Calculated properties

At the ωB97M-V//ωB97X-D3(BJ) level, the gas-phase dissociation FeCl → Fe + Cl (remark: not checked against measurements; a ground state's spin is unsure) shows a bond dissociation energy D_0 of 3.34 eV.
According to CCSD(T)//ωB97X-D3(BJ), the gas-phase dissociation PH2(NMe2) → PH(NMe2) + H (remark: not checked against measurements) has a bond dissociation energy D_0 of 3.14 eV.
At the ωB97M-V//ωB97X-D3(BJ) level, the gas-phase dissociation CF3CN → CF3C + N (parent molecule: trifluoroacetonitrile) (remark: not checked against measurements) shows a bond dissociation energy D_0 of 9.23 eV.
At the B2GP-PLYP-D3(BJ)//ωB97X-D3(BJ) level, the gas-phase dissociation SnCl3(dmae) → SnCl3 + dmae (dmae: 2-dimethylaminoethoxo) (remark: not checked against measurements) shows a bond dissociation energy D_0 of 3.89 eV.
According to ωB97M-V//ωB97X-D3(BJ), the gas-phase dissociation Ta(NEtMe)2 → Ta(NEtMe) + NEtMe (remark: not checked against measurements) has a bond dissociation energy D_0 of 3.92 eV.
At the r2SCAN-D4//ωB97X-D3(BJ) level, the gas-phase dissociation MoMe(CO) → MoMe + CO (remark: not checked against measurements) shows a bond dissociation energy D_0 of 1.11 eV.
According to ωB97M-V//ωB97X-D3(BJ), the Ti + SH dissociation channel of the isolated Ti(SH) molecule (remark: not checked against measurements; a ground state's spin is unsure) has a bond dissociation energy D_0 of 3.08 eV.
At the B2GP-PLYP-D3(BJ)//ωB97X-D3(BJ) level, the gas-phase dissociation InH(NEtMe) → In(NEtMe) + H (remark: not checked against measurements) shows a bond dissociation energy D_0 of 0.91 eV.
According to CCSD(T)//ωB97X-D3(BJ), the loss of NH from HNCO to give CO in the gas phase (parent molecule: isocyanic acid) (remark: not checked against measurements) has a bond dissociation energy D_0 of 3.63 eV.
At the CCSD(T)//ωB97X-D3(BJ) level, AuCl(PH₃) → Au(PH₃) + Cl (gas phase) (remark: not checked against measurements) shows a bond dissociation energy D_0 of 4.42 eV.
According to PBE0-D3(BJ)//ωB97X-D3(BJ), ClCN → CCl + N (gas phase) (parent molecule: cyanogen chloride) (remark: not checked against measurements) has a bond dissociation energy D_0 of 7.88 eV.
At the r2SCAN-D4//ωB97X-D3(BJ) level, the loss of CF₃ from CF₃CH₂CHF₂ to give CHF₂CH₂ in the gas phase (parent molecule: 1,1,1,3,3-pentafluoropropane) (remark: not checked against measurements) shows a bond dissociation energy D_0 of 3.87 eV.
According to B2GP-PLYP-D3(BJ)//ωB97X-D3(BJ), the gas-phase dissociation InMe(SH) → In(SH) + CH3 (remark: not checked against measurements) has a bond dissociation energy D_0 of 0.72 eV.
At the ωB97M-V//ωB97X-D3(BJ) level, RuClBr → RuCl + Br (gas phase) (remark: not checked against measurements; includes a large, rough spin-orbit shift) shows a bond dissociation energy D_0 of 3.17 eV.
At the CCSD(T)//ωB97X-D3(BJ) level, the loss of OH from SnF₂(OH)₂ to give SnF₂(OH) in the gas phase (remark: not checked against measurements) shows a bond dissociation energy D_0 of 3.83 eV.
At the PBE0-D3(BJ)//ωB97X-D3(BJ) level, the gas-phase dissociation Mo(PH3) → Mo + PH3 (remark: not checked against measurements; a species has a lower, rearranged form) shows a bond dissociation energy D_0 of 0.22 eV.
According to ωB97M-V//ωB97X-D3(BJ), the gas-phase dissociation MoCp(CO) → Mo(CO) + Cp (remark: not checked against measurements; a ground state's spin is unsure) has a bond dissociation energy D_0 of 4.14 eV.
At the r2SCAN-D4//ωB97X-D3(BJ) level, HfF₄(C₂H₄) → HfF₃(C₂H₄) + F (gas phase) (remark: not checked against measurements) shows a bond dissociation energy D_0 of 5.96 eV.
At the B2GP-PLYP-D3(BJ)//ωB97X-D3(BJ) level, the gas-phase dissociation Zr(NMe2)3 → Zr(NMe2)2 + NMe2 (remark: not checked against measurements; a ground state's spin is unsure) shows a bond dissociation energy D_0 of 4.01 eV.
According to B2GP-PLYP-D3(BJ)//ωB97X-D3(BJ), the gas-phase dissociation ZnEt2(py) → ZnEt2 + pyridine (py: pyridine) (remark: not checked against measurements) has a bond dissociation energy D_0 of 0.44 eV.
At the r2SCAN-D4//ωB97X-D3(BJ) level, the gas-phase dissociation HfHCl → HfH + Cl (remark: not checked against measurements) shows a bond dissociation energy D_0 of 5.32 eV.
According to B2GP-PLYP-D3(BJ)//ωB97X-D3(BJ), SnHI₂ → SnI₂ + H (gas phase) (remark: not checked against measurements) has a bond dissociation energy D_0 of 1.06 eV.
According to ωB97M-V//ωB97X-D3(BJ), the gas-phase dissociation Zr(NH2)(NMe2) → Zr(NH2) + NMe2 (remark: not checked against measurements; a ground state's spin is unsure; spin-contaminated) has a bond dissociation energy D_0 of 3.71 eV.
According to B2GP-PLYP-D3(BJ)//ωB97X-D3(BJ), the gas-phase dissociation Ti(MeCp)I3 → TiI3 + MeCp (remark: not checked against measurements; the double hybrid and the other functionals disagree) has a bond dissociation energy D_0 of 3.96 eV.
At the ωB97M-V//ωB97X-D3(BJ) level, the gas-phase dissociation MoCl5(OMe2) → MoCl5 + Me2O (remark: not checked against measurements) shows a bond dissociation energy D_0 of 0.67 eV.
According to CCSD(T)//ωB97X-D3(BJ), the gas-phase dissociation B(vinyl)Cl2 → B(vinyl)Cl + Cl (remark: not checked against measurements) has a bond dissociation energy D_0 of 5.18 eV.
At the ωB97M-V//ωB97X-D3(BJ) level, CF₂I → CFI + F (gas phase) (remark: not checked against measurements) shows a bond dissociation energy D_0 of 4.15 eV.
At the PBE0-D3(BJ)//ωB97X-D3(BJ) level, the gas-phase dissociation InMe2(Me-amd) → InMe2 + Me-amd (Me-amd: N,N'-dimethylacetamidinato) (remark: not checked against measurements) shows a bond dissociation energy D_0 of 3.48 eV.
At the B2GP-PLYP-D3(BJ)//ωB97X-D3(BJ) level, the gas-phase dissociation Si(NMe2)3(NEtMe) → Si(NMe2)2(NEtMe) + NMe2 (remark: not checked against measurements) shows a bond dissociation energy D_0 of 4.22 eV.
According to B2GP-PLYP-D3(BJ)//ωB97X-D3(BJ), the loss of NH₂ from Si(NH₂)₄ to give Si(NH₂)₃ in the gas phase (remark: not checked against measurements) has a bond dissociation energy D_0 of 4.80 eV.
At the ωB97M-V//ωB97X-D3(BJ) level, the gas-phase dissociation NMe2Pr → (CH3)2NCHCH2CH3 + H (parent molecule: N,N-dimethylpropylamine) (remark: not checked against measurements) shows a bond dissociation energy D_0 of 3.87 eV.
According to PBE0-D3(BJ)//ωB97X-D3(BJ), the gas-phase dissociation SnClBr3 → SnBr3 + Cl (remark: not checked against measurements) has a bond dissociation energy D_0 of 3.40 eV.